{"compound": "the reaction Rh(Me-amd)(CO)2* → Rh(CO)2* + Me-amd* on Rh(111) precovered with 11.4 Al per nm²", "system": "1.57 nm² cell, Me-amd: N,N'-dimethylacetamidinate", "method": "r2SCAN+rVV10//rev-vdW-DF2", "remark": "the same calculation in rev-vdW-DF2 missed its lab check on clean surfaces' barriers; the layer has a lower arrangement that the search missed; the surface itself rearranges; the search may have missed a lower arrangement of the layer; no saddle, as the path falls straight to the products; the slab's lower magnetic state isn't used; the top lies below the separated reactants or products", "energy of the highest point on the proposed path relative to the gas-phase reactant [eV]": -4.37}
{"compound": "the reaction Ru(CH2CHCHCH2)(CO)3* → Ru(CO)3* + CH2CHCHCH2* on Ru(0001) precovered with 10.1 H per nm²", "system": "1.59 nm² cell", "method": "RPBE//rev-vdW-DF2", "remark": "the barrier may be too high, as the path starts above the reactants' lowest state; the search may have missed a lower arrangement of the layer; no saddle was found on the path", "energy of the highest point on the proposed path relative to the gas-phase reactant [eV]": -0.16, "peak energy shift ΔE_peak vs. the clean surface (proposed path, gas-referenced energies) [eV]": 1.15}
{"compound": "SiH2I2* → SiH2I* + I* on Nb-precovered, Si-terminated NbSi2(10-12) (16.9 Nb/nm²)", "system": "surface cell area 1.53 nm²", "method": "rev-vdW-DF2", "remark": "this method missed its lab check on clean surfaces' barriers; the layer has a lower arrangement that the search missed; the surface itself rearranges; the layer rearranges into a lower form than its reference; the layer is metastable; no saddle, as the path falls straight to the products; a reactant or product has no intact minimum; further bonds break past the saddle", "energy of the highest point on the proposed path relative to the gas-phase reactant [eV]": -1.27}
{"compound": "adsorbed Al(CH3)2Cl splitting into adsorbed Al(CH3)Cl and adsorbed CH3 on the Al-terminated (110) facet of Al3Ti, precovered with 8.6 CH3 nm⁻²", "system": "surface cell area 1.4 nm²", "method": "r2SCAN+rVV10//rev-vdW-DF2", "remark": "the same calculation in rev-vdW-DF2 missed its lab check on clean surfaces' barriers; the layer has a lower arrangement that the search missed; the surface itself rearranges; the layer rearranges into a lower form than its reference; the layer is metastable; no saddle, as the path falls straight to the products; a reactant or product has no intact minimum", "energy of the highest point on the proposed path relative to the gas-phase reactant [eV]": 0.56}